DFT-HSE06 predicts that a Si vacancy near the interface of SiO2 on 4H-SiC(11-20) (5.3 Å into the 4H-SiC from interface 1, at a site bonded to 4 C) (remark: one site in one model; the defect moves or rebonds away from this site; this method missed its lab check) has an isotropic hyperfine constant a_iso for C-13 on the atom carrying the most spin, charge state 0 of 61.3 MHz.